Simulation summary

SiH2 adsorbed on hydroxylated α-Al2O3(0001), with 15.3 bridging OH per nm², coverage 0.73 per nm², intact
functional: ωB97M-V//r2SCAN+rVV10
remark: not checked against measurements
Ead (negative values indicate attraction to the surface): -1.81 eV

TaCl₅ on α-quartz SiO₂(0001) with 9.7 geminal silanols per nm², non-dissociative adsorption, θ = 0.70 nm⁻²
functional: RPBE-D3//r2SCAN+rVV10
remark: the same calculation in r2SCAN+rVV10 missed its lab check
Ead (negative values indicate attraction to the surface): -0.76 eV

EtSH adsorbed on Si(110), with one H on each top Si atom, coverage 0.80 per nm², intact
functional: rev-vdW-DF2//r2SCAN+rVV10
remark: not checked against measurements
Ead (negative values indicate attraction to the surface): -0.28 eV

Ru(C6H6)(chd) adsorbed on Ru(0001) precovered with 2.5 CN per nm², 1.59 nm² cell, chd: 1,3-cyclohexadiene
functional: r2SCAN+rVV10//rev-vdW-DF2
remark: the same calculation in rev-vdW-DF2 missed its lab check on clean surfaces
adsorption energy, with more negative values meaning stronger binding: -2.47 eV
ΔΔE_ads vs. clean surface (positive = weaker binding): -0.32 eV

MoOBr₃/Mo(321) adsorption system
functional: optB88-vdW//rev-vdW-DF2
remark: the same calculation in rev-vdW-DF2 missed its lab check; some starts fell apart, so it may be short-lived
adsorption energy, with more negative values meaning stronger binding: -6.71 eV
formation energy (reference phases: Mo(s), HBr(g), H₂O(g), H₂(g)): -7.74 eV